- zinc-blende BP (space group F-43m), interstitial Ta, charge +1: DFT (PBEsol) (remark: from a small supercell, whose images affect the defect strongly) Ta–B distance to the 3 nearest B neighbors 2.11 Å, k_stretch(Ta–B) for the 3 nearest B atoms 13.5 eV/Å², Ta–B distance (4th nearest B atom) 2.21 Å, Ta–B stretching force constant for the 4th nearest B atom 13.6 eV/Å², Ta–P distance to the 3 nearest P neighbors 2.41 Å, k_stretch(Ta–P) for the 3 nearest P atoms 10.2 eV/Å²